Computed values

We ran r²SCAN+rVV10 on Ta4S in P4/nmm and found that its shear modulus μ is 69 GPa and its modulus of elasticity in tension is 172 GPa.
When tetragonal Ir5B2P in I4/mcm, no. 140 is calculated with r²SCAN, the D_calc is 16.58 g/cm^3, the formation energy ΔEcp relative to the most competing phases is 320 meV per atom, the cohesive energy of the solid is 6.43 eV/atom and the Fermi-level density of states is 0.56 per eV per atom.
We ran r²SCAN on PrWN3 in Pnma and found that its D_calc is 9.72 g/cm^3, its formation energy ΔEcp relative to the most competing phases is 43 meV per atom and its Fermi-level density of states is 0.05 per eV per atom.
We ran r²SCAN on the (20-23) surface of PtMo2N3 in P-6m2 and found that its γ_surf is 2.51 J/m2.
When trigonal ThCu2As2 in P-3m1, no. 164 is calculated with r²SCAN, the computed Eg (direct) is 0.81 eV.
We ran r²SCAN on the (100) surface of orthorhombic Pt5Cu2Si in Pbam, no. 55 and found that its γ_surf is 1.84 J/m2.
We ran r²SCAN on the (001) surface of orthorhombic Ru2Ir3B3 in Amm2, no. 38 and found that its γ_surf is 2.07 J/m2.
When the (001) surface of triclinic La3YSi4O13 in P-1, no. 2 is calculated with r²SCAN, the γ_surf is 0.83 J/m2.
When tetragonal TiO(SeO4) in P4/n, no. 85 is calculated with r²SCAN+U+rVV10, the formation enthalpy is -1.75 eV/atom.
When tetragonal Ca2HgN2 in I4/mmm, no. 139 is calculated with r²SCAN+rVV10, the D_calc is 6.07 g/cm^3, the formation energy ΔEcp relative to the most competing phases is 38 meV per atom, the cohesive energy of the solid is 3.68 eV/atom and the Fermi-level density of states is 0.07 per eV per atom.
When orthorhombic Ti3O3N2 in Cmcm, no. 63 is calculated with r²SCAN, the computed Eg (direct) is 1.95 eV.
In the lab, V2O5 (Pmmn) shows a formation enthalpy of -373 kcal/mol (298 K). When V2O5 in Pnma is calculated with r²SCAN, the formation enthalpy is -2.43 eV/atom.
We ran LDA on orthorhombic Ba7Ca8SnO16 in Pmn21, no. 31 (compare: mixture) and found that its LDA equilibrium volume is 16.57 Å^3/atom and its LDA formation energy is -2.951 eV/atom.
We ran r²SCAN on the (112) surface of orthorhombic Li2BiSbO6 in Pnn2, no. 34 (remark: may be polar) and found that its γ_surf is 1.20 J/m2.
When Ga13SbAs7P7 in R3 is calculated with HSE06, the computed band gap in the presence of spin-orbit coupling is 0.63 eV, the D_calc is 4.72 g/cm^3 and the formation energy ΔEcp relative to the most competing phases is 90 meV per atom.
When the (111) surface of tetragonal TaNb in P42/mmc, no. 131 is calculated with r²SCAN, the γ_surf is 2.55 J/m2.